First-principles data

Hf2Al2C (R-3m) by PET-MAD-S 1.6 (machine-learned potential) (remark: doubtful: the cell is unstable against strain in DFT) => elastic stiffness constant C11 213.9 GPa, elastic stiffness constant C12 36.67 GPa, elastic stiffness constant C13 39.74 GPa, elastic stiffness constant C33 269.9 GPa, elastic stiffness constant C44 -128.3 GPa
RuCo2NiAl4 (P4/mmm) by SevenNet-0 (machine-learned potential) (remark: without LO-TO splitting) => highest-frequency Γ mode without LO–TO splitting 376 cm⁻¹
AsS2 (P6_3/mmc) by r2SCAN+D3(BJ) => heat of formation 0.26 eV/atom
C15H10O2 (P-1) by HSE06+D3(BJ) => calculated electronic band gap 2.53 eV
RhCo (C2/m) by r²SCAN => magnetization M 1.43 μB/atom
SrZrTi2O7 (C2) by GGA-PBEsol => calculated E_g (direct) 3.941 eV
C8H8I4 (P2_1/c), ε_[010] = +1%, uniaxial by r2SCAN+D3(BJ) => cell length a 6.827 Å, lattice parameter b 13.26 Å, cell length c 8.569 Å, crystallographic density D_x 3.300 g cm⁻³, mean distance to the closest neighbouring atom 1.344 Å, smallest first-neighbour distance of iodine 2.106 Å
Rb2LaYTe4 (P2/m) by HSEsol => calculated electronic band gap 2.06 eV
MgTaRuCu (F-43m) by GGA-PBEsol => wavenumber of the lowest-lying optical phonon at the Brillouin zone centre (negative if imaginary) 148.8 cm⁻¹
SrPbMo2O8 (I-4), ε_[001] = +0.8%, uniaxial by HSE => cell length a 5.438 Å, cell length c 12.20 Å, crystallographic density D_x 5.659 g cm⁻³, mean distance to the closest neighbouring atom 1.908 Å, smallest first-neighbour distance of lead 2.639 Å, maximum distance from Pb to its first-shell neighbors 2.652 Å
Ni7Li3 (C2/m) by GGA-PBEsol => heat of formation 0.06 eV/atom
Co4Ga3Al (R-3m), P = 3 GPa by PET-MAD-S 1.6 (machine-learned potential) => cell volume per atom 11.2 Å³ per atom
Ti2TaVGe2 (Immm) by PBEsol+DMFT => maximum dynamically screened moment of a d shell in the paramagnetic state 0.202 μ_B, maximum short-time (τ = 0) d-shell moment 1.819 μ_B, quasiparticle mass enhancement 1.180
CaRh2O6 (P-31m) by GGA-PBEsol => calculated electronic band gap 0.00 eV
Na2BaNb2O7 (I4/mmm) by r²SCAN => cell volume per atom 13.4 Å³ per atom
BaCuPb2 (Cmcm) by GAM => cell volume per atom 33.3 Å³ per atom
MnFe3In4 (P4/mmm) by LDA (remark: doubtful: it relaxed to a cell whose proportions differ from the given one's by over 8%) => DOS within ~0.2 eV of E_F 1.308 states/eV per atom, spin polarisation in the vicinity of the Fermi level -58.68 %, polycrystalline shear modulus in the Voigt-Reuss-Hill approximation 39.31 GPa, E_VRH 104.4 GPa, elastic stiffness constant C11 130.8 GPa, elastic stiffness constant C12 85.14 GPa
Pt2PbSn (Fdd2) by HSE => calculated electronic band gap 0.00 eV
TiRhCoCd (F-43m) by HISS => DOS within ~0.4 eV of E_F 0.158 states/eV per atom
AlLuO3 (R-3c) by SCAN => electron effective mass 0.35 m_0
BaCaHgP2 (P1), P1 site ordering, fraction of unlike pairs = 50% by GGA-PBEsol => heat of formation -0.83 eV/atom
ScRuZn5 (P4/mmm), under biaxial strain of +1.2% in the (001) plane by r²SCAN => DOS within ~0.2 eV of E_F 0.573 states/eV per atom, E_strained − E_unstrained 1.143 meV per atom, mean in-plane stress (negative in compression) 0.838 GPa
Y2C electride by MS2 => DOS within ~0.2 eV of E_F 0.788 states/eV per atom, Fermi velocity averaged over the Fermi surface 2.035 10⁵ m/s
D019 V3Sn (P63/mmc), -1.5% biaxial strain in the (0001) plane, other dimensions held by MS2 => DOS within ~0.2 eV of E_F 1.116 states/eV per atom